Calculated properties

monoclinic hafnium oxide (space group P2$_{1}$/c, No. 14), nearest-neighbor La$_{Hf}$–C$_{O}$ pair, oxygen site having 3 hafnium neighbours, mean distance 2.08 Å, excess of spin-up over spin-down worth 1 μB at charge +2 and 2 μB at charge +1, charge +1 relaxed to a metastable form / HISS (remark: it has rearranged away from the named sites; one charge is never the lowest (negative U); such values missed their lab check) / vertical emission energy if radiative (electron capture at charge +2) 0.80 eV / vertical photoionization energy (electron release from charge +1) 3.06 eV
unsupported (101) nanosheet comprising 6 cationic layers of t-HfO$_{2}$ (P42/nmc), indexed on a 3.6 × 3.6 × 5.2 Å cell, with 2 H2O taken up on each face, doped with 2 Gd for Hf and 1 O vacancy per 45 Å² cell, dopants in the outermost cation layer at the face with the lower vacuum level before doping / r²SCAN on r²SCAN+rVV10 geometries (remark: not checked against measurements; includes the doped film's leaving its phase; sensitive to the arrangement of H) / change on doping in the vacuum-level step (face with the higher vacuum level before doping minus face with the lower vacuum level before doping) 3.19 eV
reaction Ru(C2H5)Cp(CO)2* + O* → Ru(C2H4)Cp(CO)2* + OH* on Ru(10-11) / harmonic transition-state theory on optB88-vdW//rev-vdW-DF2 (remark: the same calculation in rev-vdW-DF2 missed its lab check on barriers; the barrier may be far too high, as the path may not begin at the reactant's lowest pose; only an estimate, as no saddle converged; further bonds break past the saddle) / log10 of the forward rate constant in s⁻¹ (200 °C, per site at unit coverages) 1.0 / log10 of the forward rate constant in s⁻¹ (300 °C, per site at unit coverages) 3.0 / log10 of the forward rate constant in s⁻¹ (400 °C, per site at unit coverages) 4.5
H⁺ release from aqueous [Pd(C$_{2}$HO$_{4}$)(H$_{2}$O)$_{3}$]⁺ with elimination of H$_{2}$O to form dissolved [Pd(C$_{2}$O$_{4}$)(H$_{2}$O)$_{2}$], ligand, in any protonation state: oxalate / r²SCAN-D4/SMD//B3LYP-D4 with no outer waters and a literature proton hydration energy (remark: the same calculation in ωB97M-V/SMD missed its lab check; the method's mean absolute error on like measurements is 4.0 log units) / pKa at 25 °C -8.4
polar orthorhombic Hf$_{0.5}$Zr$_{0.5}$O$_{2}$ (space group 29) with cation-site Zn at 3.12% and compensating O vacancies on 1.56% of the O sublattice, (111) film, +2% biaxial strain, one Zr$_{16}$Hf$_{15}$ZnO$_{63}$ SQS / r²SCAN+rVV10 / mean Bader charge of Zn 1.36 e / mean Bader charge of Hf 2.73 e / mean Bader charge of Zr 2.69 e / mean Bader charge of O -1.36 e
aqueous-phase scission of the scandium–nitrogen bond in ScCl$_{2}$(H$_{2}$O)-NHSc(OH)$_{2}$(H$_{2}$O) (a molecular model for ScN) by H$_{3}$PO$_{4}$, pathway with the entering group first bound to the metal, at 1 M etchant with 3 more explicit waters / r²SCAN-D4/SMD//B3LYP-D4 (remark: this method missed its lab check; no saddle was found, so a constrained structure stands in for it; includes the metal's uptake of water; the metal may hold too few waters; forms with a further bridge, which can be much lower, were left out) / Gibbs energy of the second transition state relative to the separated reactants (Sc-N breaks, 25 °C) -92.4 kJ/mol
Pb-substituted InGaZnO$_{4}$ (R3m, 11.1% of the Zn sublattice, 1.4×10²¹ cm⁻³), crystal with separate Ga and Zn layers, neutral dopants in a periodic supercell, undoped r2SCAN lattice parameters, without SOC / LAK on r²SCAN geometries (remark: not checked against measurements) / shift of the valence band edge on doping (aligned at the host's cores) -0.085 eV / spectral weight kept by the valence band edge 88 % / share of the valence band edge on Pb 0.4 %
fluorinated wurtzite ZnO(10-10), with 11.9 F per nm², surface Zn atom (bonded to O and 2 F, and to N of the adsorbate; 0.1 Å below the adsorbate-free surface's top heavy atom) beside intact adsorbed SiMe3(NMe2), coverage 0.75 per nm² / PBEsol ΔSCF on r²SCAN+rVV10 geometries (remark: its lab check passed, but had no case like this; the surface is metastable, as it has a lower form; its calibration, in a metal, may not carry over; a bond of the surface opens) / core-level Zn 2p3/2 binding energy (from the vacuum level of the adsorbate-free surface, calibrated to one measured line) 1028.28 eV
gas-phase dissociative ionization e⁻ + As(iPr)3 → As(iPr)2⁺ + iPr + 2 e⁻ / PBE0-D3(BJ)//ωB97X-D3(BJ) (remark: not checked against measurements) / thermochemical threshold energy at 0 K 9.44 eV
amorphous Ga$_{2}$O$_{3}$ (a-Ga$_{2}$O$_{3}$), O atom (bonded to 3 Ga; 3.76 Å from the defect) at an O vacancy (charge +2; the missing O was bonded to 3 Ga; nearest metals Ga at 1.7 Å, Ga at 2.1 Å, Ga at 2.8 Å, Ga at 3.1 Å and Ga at 3.6 Å) / DFT-r2SCAN (remark: such values missed their lab check; a learned potential made the glass; includes a lasting rearrangement of the glass) / quadrupole coupling C_Q of ¹⁷O 5.13 MHz / field-gradient asymmetry η 0.81
wurtzite AlN (space group P63mc), Ge on Al's site next to Sc on Al's site, in its lowest form at each charge / DFT-HSE06 (remark: not checked against measurements) / lowest principal value of the elastic dipole (positive if it expands the crystal) (charge +1, Fermi level at the valence band top) 7.4 eV / middle principal value of the elastic dipole (positive if it expands the crystal) (charge +1, Fermi level at the valence band top) 8.7 eV / highest principal value of the elastic dipole (positive if it expands the crystal) (charge +1, Fermi level at the valence band top) 13.1 eV
gaseous OsH2, name: osmium dihydride / binary-encounter-Bethe (BEB) theory on Hartree-Fock orbitals with an ωB97M-V threshold (remark: not checked against measurements) / total electron-impact ionization cross section at 10 eV 0.241 Å² / total electron-impact ionization cross section at 12 eV 0.824 Å²
SiO$_{2}$(101) (α-cristobalite, 4.9 single silanols/nm²), band of the rock of CH3 bonded to N (mixed with the antisymmetric N-C stretch of CH3 bonded to N; the 3rd highest in wavenumber of 3 such; 6 modes per cell) at the reacting site after the step O-H* + HfCp(NMe2)3 → O-Hf(NMe2)3* + CpH, cell area 1.6 nm² / r²SCAN+rVV10 (remark: the product may have lower forms) / share of the named motion in the band 76 %
Ru diffusion along the Cu(111)/Ti(0001) coincidence interface, commensurate 4:3 supercell, rotated 30°, with Ti strained -0.6%/-0.6% / DFT-PBEsol (remark: the same calculation in r2SCAN missed its lab check; an idealized interface; metastable, as the host can rebuild around the defect) / activation energy including any defect formation (along [-101]) 1.59 eV / activation energy including any defect formation (along [1-21]) 1.59 eV
the reaction Sc(MeCp)3* → Sc(MeCp)2* + (MeCp)* on Al/Sc-terminated Al3Sc(111) precovered with 15.3 Al per nm², 2.03 nm² cell / rev-vdW-DF2 (remark: this method missed its lab check on clean surfaces' barriers; the barrier may be too high, as the path starts above the reactants' lowest state; only an estimate, as no saddle converged) / energy of the transition state relative to the gas-phase reactant -0.30 eV
SiH2I adsorbed on Si-terminated tetragonal WSi2(112) precovered with 4.0 N(CH3)2 per nm², 1.24 nm² cell / RPBE//rev-vdW-DF2 (remark: the same calculation in rev-vdW-DF2 missed its lab check on clean surfaces) / formation energy (against SiH4(g), HI(g) and H2(g)) -0.10 eV
Ga atom dissolved interstitially in amorphous Al$_{3}$O$_{3}$N, defect charge +3, E$_{F}$ at mid-gap, mean over cells (lowest-energy site in each) / r²SCAN+rVV10 on r²SCAN geometries (remark: not checked against measurements; a learned potential made the glass) / solution energy (against bulk Ga) 2.02 eV / solution energy (against a free Ga atom) -1.01 eV
aqueous oxidation of a corner Si(OH)-Si linkage in an H-terminated 10-atom Si cluster that represents the (111) surface, by H$_{2}$O$_{2}$ in the presence of HF, 3 additional explicit water molecules, 1 M preassociated etchant, stepwise oxidation / ωB97M-V/C-PCM//B3LYP-D4 (remark: this method missed its lab check; the change with temperature is unreliable) / log10 of the Eyring rate per bond in s⁻¹ (80 °C, 1 mol/L of preassociated etchant) -4.6
amorphous indium-zinc oxide (1:2 In:Zn), O atom (neighbours Zn at 1.97 Å (which has 4 O), Zn at 1.99 Å (5 O), Zn at 2.11 Å (4 O), In at 2.15 Å (6 O)), pristine structure from quench run 5, 1 eV line broadening, absolute energy scale set by the measured peak of ZnO / r²SCAN with a full core hole (remark: such values missed their lab check; a learned potential made the glass) / onset of the O K-edge absorption (where the cross-section reaches 0.25 Mb) 531.89 eV / centroid of the O K-edge absorption (over 528 to 548 eV) 538.45 eV / peak energy of the O K-edge absorption (1st of 2 peaks) 534.7 eV / peak energy of the O K-edge absorption (2nd of 2 peaks) 537.1 eV
wurtzite GaN with 25% Be and 25% Si on the cation sublattice, zero stress, single Ga$_{24}$Be$_{12}$Si$_{12}$N$_{48}$ SQS, lowest-energy unconstrained switching path found, 48 f.u. reversed / DFT-PBEsol (remark: not checked against measurements) / switching barrier 92.3 meV per formula unit
α-alumina, nearest-neighbor Mg$_{Al}$–Ge$_{Al}$ pair, charge -1, spin 1/2, about C3 symmetry, nucleus: Al with 6 O at 1.83 to 1.99 Å, 2.83 Å from the atom with the most spin, mean of 3 alike / r²SCAN on HSE06 geometries (remark: this charge is never the stable one) / quadrupole coupling eQVzz/h of ²⁷Al 2.90 MHz / net spin on the atom (in its Voronoi cell) -0.001 electrons
amorphous gallium-zinc oxide (1:2 Ga:Zn), Zn atom (bonded to 4 O; 3.54 Å from the defect) at an O vacancy (charge +2; the missing O was bonded to 1 Ga and 3 Zn; nearest metals Ga at 1.8 Å, Zn at 2.2 Å, Zn at 2.3 Å, Zn at 2.3 Å and Zn at 3.1 Å) / DFT-r2SCAN (remark: not checked against measurements; a learned potential made the glass; without the cell's charged background, about 0.2 eV higher per unit of positive charge; with the core hole its sign may differ) / initial-state Zn 1s binding-energy shift (relative to its element's mean in the defect-free film) 0.14 eV / initial-state Zn 1s binding-energy shift (relative to the same atom without the defect) 0.09 eV
the gas-phase ligand exchange WBr5 + SiH2Cl2 → WBr4Cl + SiH2BrCl / transition-state theory with Eckart tunneling on ωB97M-V//ωB97X-D3(BJ) (remark: not checked against measurements; strong spin-orbit coupling is left out) / log10 of the reaction probability per collision (100 °C, high-pressure limit) -15.6 / log10 of the reaction probability per collision (200 °C, high-pressure limit) -13.6 / log10 of the reaction probability per collision (300 °C, high-pressure limit) -12.3 / log10 of the reaction probability per collision (400 °C, high-pressure limit) -11.4
the aqueous cleavage of the Ge-Ge bond of Ge(OH)2F-GeH3 (a cluster model of germanium) by HF2⁻, 3 further explicit waters, etchant at 1 mol/L, associative path / PBE0-D3(BJ)/SMD//B3LYP-D4 (remark: this method missed its lab check; the change with temperature is unreliable; B3LYP-D4 and ωB97M-V disagree, so the saddle may be misplaced; ωB97M-V's barriers for Ge and SiGe are far above those from measured etch rates) / log10 of the Eyring rate per bond in s⁻¹ (80 °C, 1 mol/L of etchant) -9.6